- Ag2HgGeSeS3 (Pc): an optimally tuned hybrid (PBE-based) tuned SR EXX fraction 24.9 %, spatial spread of the Wannier orbital on which the hybrid functional is tuned 2.26 Å²
- CuAl₅S₈ (P4̄2m): an optimally tuned hybrid (PBE-based) tuned SR EXX fraction 26.4 %, spatial spread of the Wannier orbital on which the hybrid functional is tuned 0.67 Å²
- CuMg₂AlSe₄ (I4̄2m): an optimally tuned hybrid (PBE-based) tuned SR EXX fraction 28.0 %, spatial spread of the Wannier orbital on which the hybrid functional is tuned 4.34 Å²
- Sr₃Al₂As₄ (C2/c): an optimally tuned hybrid (PBE-based) tuned SR EXX fraction 28.3 %, spatial spread of the Wannier orbital on which the hybrid functional is tuned 3.44 Å²